{"compound": "In2AlN3", "space_group": "P-3m1", "system": "+2.4% biaxial strain in the (0001) plane, other dimensions held", "method": "PBEsol", "elastic strain energy [meV atom⁻¹]": 18.42, "mean in-plane stress (negative in compression) [GPa]": 10.72}
{"compound": "K4InI3Br2", "space_group": "C2/m", "system": "uniaxial strain ∥ [010]: +2%", "method": "PBEsol", "elastic strain energy [meV atom⁻¹]": 1.507, "uniaxial stress (tension positive) [GPa]": 0.585}
{"compound": "Au3VSe4", "space_group": "P-43m", "system": "biaxial ε_∥ = -0.75%, (110) plane", "method": "WC", "elastic strain energy [meV atom⁻¹]": 0.569, "mean in-plane stress (negative in compression) [GPa]": -0.414}
{"compound": "CsI2", "space_group": "C2/m", "system": "biaxial ε_∥ = +2%, (100) plane", "method": "PET-OMAD-S (machine-learned potential)", "elastic strain energy [meV atom⁻¹]": 1.597, "mean in-plane stress (negative in compression) [GPa]": 0.230}
{"compound": "α-copper indium diselenide", "system": "biaxial ε_∥ = +0.8%, (110) plane", "method": "r2SCAN", "elastic strain energy [meV atom⁻¹]": 1.023, "mean in-plane stress (negative in compression) [GPa]": 0.826}
{"compound": "HfZr2Co3Zn3In3", "space_group": "Imm2", "system": "biaxial ε_∥ = +1.5%, (001) plane", "method": "HSE06", "elastic strain energy [meV atom⁻¹]": 2.187, "mean in-plane stress (negative in compression) [GPa]": 1.456}
{"compound": "gallium niobate (GaNbO4)", "space_group": "F-43m", "system": "uniaxial [110] strain of +1.5%, laterally clamped", "method": "LAK", "elastic strain energy [meV atom⁻¹]": 1.706, "uniaxial stress (tension positive) [GPa]": 1.663}
{"compound": "BaTiP2S8", "space_group": "P-3", "system": "biaxial ε_∥ = +4.5%, (0001) plane", "method": "r2SCAN", "elastic strain energy [meV atom⁻¹]": 22.00, "mean in-plane stress (negative in compression) [GPa]": 3.235}
{"compound": "Sn4S5", "space_group": "I4/m", "system": "biaxial ε_∥ = -1.2%, (110) plane", "method": "PET-OMAD-S (machine-learned potential)", "elastic strain energy [meV atom⁻¹]": 2.061, "mean in-plane stress (negative in compression) [GPa]": -1.171}
{"compound": "silver thiophosphate (Ag3PS4)", "space_group": "Pmn2_1", "system": "biaxial ε_∥ = -1%, (100) plane", "method": "PBEsol", "elastic strain energy [meV atom⁻¹]": 1.130, "mean in-plane stress (negative in compression) [GPa]": -0.873}
{"compound": "LiCdPTe4", "space_group": "I-4", "system": "uniaxial strain ∥ [110]: -2.4%", "method": "LDA", "elastic strain energy [meV atom⁻¹]": 0.786, "uniaxial stress (tension positive) [GPa]": -0.335}
{"compound": "Au3Sn6BiSb2", "space_group": "C2/m", "system": "uniaxial [001] strain of +1.5%, laterally clamped", "method": "PET-OMat-S (machine-learned potential)", "elastic strain energy [meV atom⁻¹]": 1.623, "uniaxial stress (tension positive) [GPa]": 1.277}
{"compound": "B11 TiAg", "system": "sheared by +2.4% between the [100] and [001] axes", "method": "EAM (force field)", "elastic strain energy [meV atom⁻¹]": 1.535, "τ_shear [GPa]": 1.141}
{"compound": "AlBN2", "space_group": "P3m1", "system": "biaxial ε_∥ = +1%, (0001) plane", "method": "LDA", "elastic strain energy [meV atom⁻¹]": 2.875, "mean in-plane stress (negative in compression) [GPa]": 5.654}
{"compound": "Ge2Si", "space_group": "I4_1/amd", "system": "+2% (110) biaxial strain, out-of-plane dimension fixed", "method": "GFN1-xTB (tight binding)", "elastic strain energy [meV atom⁻¹]": 9.013, "mean in-plane stress (negative in compression) [GPa]": 2.891}
{"compound": "Ba4N2HBr", "space_group": "R-3m", "system": "biaxial ε_∥ = +1.5%, (0001) plane", "method": "r2SCAN", "elastic strain energy [meV atom⁻¹]": 2.843, "mean in-plane stress (negative in compression) [GPa]": 1.123}
{"compound": "La6MoO12", "space_group": "R-3", "system": "biaxial ε_∥ = +1.5%, (10-10) plane", "method": "MACE-MPA-0 (machine-learned potential)", "elastic strain energy [meV atom⁻¹]": 3.858, "mean in-plane stress (negative in compression) [GPa]": 2.466}
{"compound": "HfSi5C6", "space_group": "R3", "system": "+1.5% biaxial strain in the (0001) plane", "method": "CHGNet 0.3.0 (machine-learned potential)", "elastic strain energy [meV atom⁻¹]": 3.588, "mean in-plane stress (negative in compression) [GPa]": 3.272}
{"compound": "CaMnRhP2", "space_group": "I-4m2", "system": "+0.5% uniaxial strain along [100]", "method": "MACE-MPA-0 (machine-learned potential)", "elastic strain energy [meV atom⁻¹]": 0.226, "uniaxial stress (tension positive) [GPa]": 0.920}
{"compound": "AgSeO3", "space_group": "P21/m", "system": "+3% biaxial strain in the (001) plane", "method": "MACE-MPA-0 (machine-learned potential)", "elastic strain energy [meV atom⁻¹]": 6.972, "mean in-plane stress (negative in compression) [GPa]": 2.555}
{"compound": "CuGa2AsS2", "space_group": "I-4m2", "system": "uniaxial strain ∥ [100]: -2%", "method": "PET-MAD-S 1.6+D3(BJ) (machine-learned potential)", "elastic strain energy [meV atom⁻¹]": 2.700, "uniaxial stress (tension positive) [GPa]": -2.143}
{"compound": "Al3NPAs", "space_group": "Imm2", "system": "-2% biaxial strain in the (001) plane", "method": "PET-OMat-S (machine-learned potential)", "elastic strain energy [meV atom⁻¹]": 6.280, "mean in-plane stress (negative in compression) [GPa]": -2.725}
{"compound": "RuGe2", "space_group": "C2/m", "system": "uniaxial [100] strain of +1%, laterally clamped", "method": "PET-MAD-S 1.6 (machine-learned potential)", "elastic strain energy [meV atom⁻¹]": 1.384, "uniaxial stress (tension positive) [GPa]": 2.833}
{"compound": "Ag2In2SeS3", "space_group": "C2", "system": "+1.5% biaxial strain in the (001) plane, other dimensions held", "method": "PBEsol", "elastic strain energy [meV atom⁻¹]": 4.327, "mean in-plane stress (negative in compression) [GPa]": 1.820}